Computed values

- a single O adatom on Cu(111): transition-state theory on PBEsol with r2SCAN+rVV10's prefactor (remark: the same calculation in r2SCAN+rVV10 missed its lab check on barriers) rate constant k$_{hop}$(25 °C) per path, easiest direction 1.6e+06 s⁻¹, rate constant k$_{hop}$(100 °C) per path, easiest direction 3.7e+07 s⁻¹, rate constant k$_{hop}$(250 °C) per path, easiest direction 1.3e+09 s⁻¹, rate constant k$_{hop}$(400 °C) per path, easiest direction 9.2e+09 s⁻¹
- Cu on Ru(0001)-supported pseudomorphic bilayer Au (one adatom): transition-state theory on r2SCAN+rVV10 (remark: not checked against measurements; the added element's arrangement is assumed) rate constant k$_{hop}$(25 °C) per path, easiest direction 8.2e+10 s⁻¹